DFT results

According to transition-state theory on r2SCAN+rVV10, a single Nb adatom on Cu(100) (remark: this method missed its lab check on barriers; the prefactor is assumed, and may be tenfold off) has a rate per path of exchange with a surface atom (25 °C) of 0.19 s⁻¹, a rate per path of exchange with a surface atom (100 °C) of 87 s⁻¹, a rate per path of exchange with a surface atom (250 °C) of 91000 s⁻¹ and a rate per path of exchange with a surface atom (400 °C) of 4.3e+06 s⁻¹.
At the transition-state theory on RPBE level, a single Nb atom adsorbed on Al(100) (remark: the same calculation in r2SCAN+rVV10 missed its lab check on barriers; the adatom is metastable, as it's lower once it enters or rearranges the surface; functionals disagree on its spin; the prefactor is assumed, and may be tenfold off; only a scale, as the barrier is under 3 kT) shows a rate per path of exchange with a surface atom (400 °C) of 1.2e+12 s⁻¹.